Simulation summary

Formula  Space group  Case  Theory  Remark  Result
polar orthorhombic (Pca21) ZrO2 with Y on 12.5% of the cation sites, Ti on 6.25% of the cation sites and compensating vacancies on 3.12% of the O sites  -  stress-free, one quasi-random Zr26Y4Ti2O62 cell, lowest unconstrained path found for polarization reversal in 32 formula units  r2SCAN meta-GGA  not checked against measurements; the polar phase is strongly distorted  switching barrier 53.4 meV per formula unit
gaseous [InHMe2]2  -  -  PBE0-D3(BJ)  -  In-H distance (centre to ligand) 1.956 Å; In-C distance (centre to ligand) 2.149 Å; intrinsic atomic orbital charge on the central In 0.79 e; Bader charge on the central In 1.20 e; distance between the two central atoms 2.965 Å
Ir(CH2CHCH2)(CO) dissociation into Ir(CO) and CH2CHCH2 on the Si-terminated (011) surface of IrSi (lattice axes b < a < c)  -  -  r²SCAN+rVV10//rev-vdW-DF2  this method puts whole depositions too far uphill  reaction energy (each species adsorbed separately) -0.11 eV
HfO2:Y,Ce (P21/c monoclinic), Y on 12.5% and Ce on 6.25% of cation sites, compensating vacancies on 3.12% of O sites  -  stress-free, one quasi-random Hf26Y4Ce2O62 cell  HSE06 hybrid DFT  -  mean static permittivity (at fixed strain) 17.6; lowest principal static permittivity (at fixed strain) 15.8; middle principal static permittivity (at fixed strain) 17.6; highest principal static permittivity (at fixed strain) 19.3
H/Si0.5Ge0.5(100)-(2×1) with two H per dimer, one on each atom  -  Cl atom (in ClOS; bonded to S) of reacted SOCl2 (split into ClOS (on Si) and Cl (on Ge)), coverage 0.82 per nm²  PBEsol ΔSCF on r²SCAN+rVV10 geometries  not checked against measurements; one random arrangement of the alloy; other products may be lower; less sure, as electrons probably drifted into a level that the hole pulls down  core-level Cl 2p3/2 binding-energy shift (relative to Cl bonded to S in gaseous SOCl2) -2.19 eV
clean silicon (001) 2×1 surface with one carbon atom in the nearest like top-layer site not bonded to the site  -  reaction SiH4(g) → SiH3* + H* (dissociative adsorption) at the two atoms of one dimer (bare Si and bare Si), 2.36 nm² cell  transition-state theory on HSE06-D3(BJ)//r²SCAN+rVV10  r2SCAN+rVV10 missed its lab check on barriers  log10 of the rate of crossing the barrier in s⁻¹ (from the gas at 1 Torr, per free site, 400 °C) 4.2; log10 of the rate of crossing the barrier in s⁻¹ (from the gas at 1 Torr, per free site, 600 °C) 4.0; log10 of the rate of crossing the barrier in s⁻¹ (from the gas at 1 Torr, per free site, 800 °C) 3.8; log10 of the rate of crossing the barrier in s⁻¹ (from the gas at 1 Torr, per free site, 1000 °C) 3.8; log10 of the rate constant of crossing the barrier in s⁻¹ (from the adsorbed state, 400 °C) 10.5; log10 of the rate constant of crossing the barrier in s⁻¹ (from the adsorbed state, 600 °C) 10.8
monoclinic (P21/c) HfO2 with Mg on 3.12% of the cation sites and compensating vacancies on 1.56% of the O sites  -  clamped to the polar phase's (001) plane at -1% biaxial strain, in its own lowest orientation, one quasi-random Hf31MgO63 cell  GGA-PBEsol  not checked against measurements  mean static permittivity (at fixed strain) 17.4; static permittivity normal to the film (at fixed strain, with its long axis along the film's normal and its twofold axis in the film's plane) 14.9; mean optical permittivity 4.91; lowest principal static permittivity (at fixed strain) 14.6; middle principal static permittivity (at fixed strain) 18.5; highest principal static permittivity (at fixed strain) 19.2
isolated system of one neutral vanadium atom and one neutral rhenium atom  -  lowest electronic state found, spin-unrestricted  scalar-relativistic r²SCAN  -  net number of unpaired spins (1.3 Å apart) 0.00; net number of unpaired spins (1.4 Å apart) 0.00; net number of unpaired spins (1.5 Å apart) 0.00; net number of unpaired spins (1.6 Å apart) 0.00
amorphous HfO2 with 6.7 OH per nm²  -  reaction O-H* + HfCp2Cl2 → O-Hf(C5H5)Cl2* + CpH (HfCp2Cl2 = dichlorobis(cyclopentadienyl)hafnium) at a full inhibitor layer of acetylacetone (enol) (bound by Hacac + OH* → C5H7O2* + H2O; 3.3 per nm²), 1.19 nm² cell, gas at 10 Pa  transition-state theory on rev-vdW-DF2//r²SCAN+rVV10  not checked against measurements; from a constrained structure, not a true saddle; one patch of a glass that a learned potential made; the final products' energy is unknown; with estimated vibrations  log10 of the net rate per site in s⁻¹, ignoring competing reactions (150 °C) -44.1; log10 of the net rate per site in s⁻¹, ignoring competing reactions (250 °C) -36.1; log10 of the net rate per site in s⁻¹, ignoring competing reactions (350 °C) -30.7
Ir  Fm-3m  freestanding 3.11-nm-thick (111)-oriented thin film, 14 atomic layers, with 7.8 H atoms/nm² adsorbed in an ordered layer on the top face  PBEsol on rescaled r²SCAN geometries  not checked against measurements  adsorption energy per H atom (against ½ H2, negative if bound, without zero-point energy) -0.60 eV
an isolated pair of neutral Al and Pt atoms  -  lowest electronic state found, classical scattering by the repulsive part of the potential, by centre-of-mass energy  scalar-relativistic PBE0  not checked against measurements  momentum-transfer cross section (at 100 eV) 3.88 Å²; momentum-transfer cross section (at 300 eV) 2.42 Å²; momentum-transfer cross section (at 1000 eV) 1.26 Å²; momentum-transfer cross section (at 3000 eV) 0.637 Å²
Pt(MeCp)Me3 adsorbed on bare anatase TiO2(101)  -  coverage 0.86 per nm², intact  r²SCAN+rVV10  -  deformation energy of the surface 0.07 eV; deformation energy of the adsorbate 0.04 eV; interaction energy of the deformed adsorbate and surface -0.99 eV; nonlocal dispersion term of the adsorption energy -0.53 eV
monoclinic ZrO2  P2_1/c  Pb replacing Zr (Pb_Zr), in its lowest form at each charge  HSEsol  not checked against measurements  transition level above valence band (0/-2) 3.23 eV; pressure coefficient of the transition level's height above the valence band (0/-2) 43 meV/GPa; pressure coefficient of the transition level's depth below the conduction band (0/-2) -36 meV/GPa
the reaction Ti(CH3CH(CH3)O)* → Ti(CH3C(CH3)O)* + H* on Si-terminated C54-TiSi2(111)  -  -  rev-vdW-DF2  this method missed its lab check; the barrier may be too low, as DFT didn't follow the whole path; the saddle is mainly another motion than the bond's breaking  activation barrier from the adsorbed reactant 1.13 eV
amorphous Si3N4 with 4.3×10¹⁴ cm⁻² NH2 and 4.3×10¹⁴ cm⁻² NH  -  reaction Mo(C6H6)2 → Mo(C6H6)* + C6H6, 1.16 nm² cell  r²SCAN+rVV10  this method missed its lab check on barriers; a lower path may exist; a structure isn't fully relaxed; its edge-sharing tetrahedra may be unusually reactive; one patch of a glass that a learned potential made; the saddle may be that of another motion; the slab has a lower form  transition-state energy (relative to the separated reactants) 1.26 eV
gas-phase dissociation RhCp(C2Me2)(CO)⁻ (rearranged) → RhCp(C2Me2)⁻ + CO  -  C2Me2: 2-butyne  ωB97M-V//ωB97X-D3(BJ)  not checked against measurements; far from the other functionals  dissociation energy at 0 K 0.53 eV
Pd at the Σ5 (210)[001] symmetric tilt grain boundary in fcc Cu  -  one solute atom per 0.86 nm²  r2SCAN meta-GGA  only its sign was checked against measurements  Rice-Wang change in the work of separation per solute atom (negative if embrittling) (solute at its most stable site on either fracture surface) 0.24 eV; change in the work of separation per area (solute at its most stable site on either fracture surface) 0.04 J/m²
a-SiBCN containing 8 at.% H (Si28B24N54C8H10 cell)  -  reaction Si-N + HF → Si-F + H-N of one molecule with one Si-N bond, at one 1.74 Å bond picked as typical, with the attacked Si bonded to 4 N, and the leaving N to 1 B and 2 Si at angles of 116° and 121° to the bond  rev-vdW-DF2 on r²SCAN+rVV10 geometries  the same calculation in r2SCAN+rVV10 missed its lab check on reaction energies; the glass is a bond-switching model; other bonds change too; this glass's gap and easiest reactions may be those of defects; the attacked bond doesn't fully break  reaction energy (from the free gas and the empty glass, negative if favourable) -0.03 eV
Sc-for-Hf substitution at the (100)-plane 180° ferroelectric domain wall in o-phase (Pca2_1) HfO2  -  with the tetragonal pattern kept and the polar layers in register, charge -1, defect at (0, 0, 0) of the non-polar parent's cell, one defect per 51 Å² of wall, wall moving with oxygen staying in its cation tetrahedron  PBEsol on r²SCAN+rVV10 geometries  not checked against measurements; the fixed cell favours places midway through a step; depends on the cell's width; uncorrected for its images' field, which can attract the wall  barrier for the wall to step through the defect (easier direction) 0.321 eV; barrier for the wall to step through the defect (harder direction) 0.324 eV; highest overall climb for the wall to pass the defect (easier direction) 0.341 eV; highest overall climb for the wall to pass the defect (harder direction) 0.342 eV
hydrolysis of the Ge–O bond in the GeO2 cluster model GeCl(OH)2-OGeH3 by H2O in aqueous solution  -  3 further explicit waters, in pure water, associative path  B3LYP-D4/C-PCM  this method missed its lab check  Gibbs energy rise at 25 °C (between the two points that set ωB97M-V's barrier) 29.8 kJ/mol
amorphous Al2O3 with 7.2 OH per nm²  -  trimethylaluminium adsorbed on a full inhibitor layer of bis(dimethylamino)dimethylsilane (bound by SiMe2(NMe2)2 + H* → SiC4H12N* + C2H7N; 1.8 per nm²), less one molecule per cell,, 1.11 nm² cell  transition-state theory on ωB97M-V//r²SCAN+rVV10  not checked against measurements; one patch of a glass that a learned potential made; the slab has a lower form; with estimated vibrations  Arrhenius activation energy of molecular desorption (250 °C) 1.73 eV; log10 of the rate constant of molecular desorption in s⁻¹ (150 °C) -1.1; log10 of the rate constant of molecular desorption in s⁻¹ (250 °C) 2.8; log10 of the rate constant of molecular desorption in s⁻¹ (350 °C) 5.5
aqueous-phase [Zn(C3H6NO3)(H2O)4]+  -  octahedral, singlet, ligand bound by 1 amine N and 1 carboxyl O, protonated at alcohol O; ligand, in any protonation state: L-serinate  B3LYP-D4/C-PCM with no outer waters  -  bond length from Zn to the ligand's carboxyl O 2.070 Å; bond length from Zn to the ligand's amine N 2.120 Å; shortest bond length from Zn to water 2.147 Å; longest bond length from Zn to water 2.204 Å
aqueous equilibrium [MoO2(HPO4)(OH)(H2O)2]⁻ ⇌ [MoO2(PO4)(OH)(H2O)]²⁻ + H2O + H⁺  -  ligand, in any protonation state: phosphate  LC-ωPBE-D3(BJ)/SMD//B3LYP-D4 with no outer waters and a literature proton hydration energy  the same calculation in ωB97M-V/SMD missed its lab check; the method's mean absolute error on like measurements is 4.1 log units  pKa at 25 °C 5.6
low-density a-InGaZnO4 model with ρ = 5.24 g·cm⁻³  -  O atom (bonded to 2 Ga and 1 Zn; 2.46 Å from the defect) at an O vacancy (charge +2; the missing O was bonded to 1 In and 2 Zn; nearest metals Zn at 2.2 Å, In at 2.4 Å, Zn at 3.0 Å, Ga at 3.1 Å and Ga at 3.2 Å)  r2SCAN meta-GGA  such values missed their lab check; a learned potential made the glass  quadrupole coupling C_Q of ¹⁷O 4.11 MHz; field-gradient asymmetry η 0.86
diamond-cubic Ge  -  substitutional Y (Y_Ge), charge -1, Y relaxed off the site  HSE06 hybrid DFT  from a small supercell, whose images affect the defect strongly; rough, as an atom is too loosely held to be harmonic  on-site force constant of Y (softest direction) 4.2 eV/Å²; on-site force constant of Y (intermediate direction) 4.2 eV/Å²; on-site force constant of Y (stiffest direction) 10.3 eV/Å²
Sn substituting for Zn, with H added, near the a-Al2O3/a-InGaZn4O7 interface  -  6.8 Å into the amorphous InGaZn4O7 from interface 1  TASK  one site in one model; shallow levels aren't counted  stable charge with the Fermi level at the VBM of amorphous InGaZn4O7 3 e; stable charge with the Fermi level at the CBM of amorphous InGaZn4O7 1 e
gas-phase reaction TiCp2Cl2 + NH3 → TiCpCl2(NH2) + CpH  -  -  CCSD(T)//PBE0-D3(BJ)  not checked against measurements  reaction enthalpy at 298 K 47.2 kJ/mol
amorphous gallium zinc oxide with an atomic Ga:Zn ratio of 1:1  -  O atom (neighbours Ga at 1.86 Å (which has 5 O), Zn at 1.92 Å (4 O), Zn at 1.95 Å (3 O); 5.43 Å from the defect) at an O vacancy holding one H (charge 0; as H on metal; the missing O was bonded to 2 Ga and 2 Zn; nearest metals Zn at 1.9 Å, Zn at 2.0 Å, Ga at 2.4 Å, Ga at 2.4 Å and Zn at 3.1 Å)  LAK on r²SCAN geometries  not checked against measurements; a learned potential made the glass; this form is never the stable one in HSE06  isotropic ¹⁷O hyperfine coupling -48.6 MHz; principal ¹⁷O hyperfine value (smallest in size) -39.3 MHz; principal ¹⁷O hyperfine value (middle in size) -39.5 MHz; principal ¹⁷O hyperfine value (largest in size) -66.8 MHz
OH-terminated amorphous SiO2 (4.1 OH nm⁻²)  -  Hf atom (in C11H24HfN3; bonded to 3 N and 5 C, and to O of the surface) of reacted HfCp(NMe2)3 (turned into C11H24HfN3 (with H from the slab, on O)), coverage 0.69 per nm²  PBEsol ΔSCF on r²SCAN+rVV10 geometries  its lab check passed, but had no case like this; one small patch, and a learned potential made the glass; the surface is metastable, as it has a lower form; its calibration, in a metal, may not carry over; other products may be lower; less sure for a transition metal in a compound  core-level Hf 4f7/2 binding energy (from the vacuum level of the adsorbate-free surface, calibrated to one measured line) 20.86 eV
BN  F-43m  titanium replacing boron at the intrinsic stacking fault on the (111) plane, charge +1  PBEsol on r²SCAN geometries  not checked against measurements  segregation energy (on the site nearest the fault plane, negative if bound, from the side of the polar fault on which the guest's energy is lower) -0.423 eV
bixbyite In2O3  Ia-3  complex of C replacing O and C replacing O (C_O–C_O), in its lowest form at each charge  HSE06 hybrid DFT  not checked against measurements  lowest principal value of the elastic dipole (positive if it expands the crystal) (charge +4, Fermi level at the valence band top) 22.6 eV; middle principal value of the elastic dipole (positive if it expands the crystal) (charge +4, Fermi level at the valence band top) 23.7 eV; highest principal value of the elastic dipole (positive if it expands the crystal) (charge +4, Fermi level at the valence band top) 27.1 eV
gas-phase dissociation CF3C≡CF⁻ → CF3⁻ + C2F  -  parent molecule: tetrafluoropropyne  ωB97M-V//ωB97X-D3(BJ)  not checked against measurements  dissociation energy at 0 K 4.32 eV